CdCu2SiS4 [No. 121] by r²SCAN -> strongest Raman line 281 cm-1, strongest Raman line percent of area 37, strongest Raman line efficiency 2100 ×10⁻⁹ per cm per sr, total Raman efficiency 5600 ×10⁻⁹ per cm per sr, mean electronic permittivity 6.81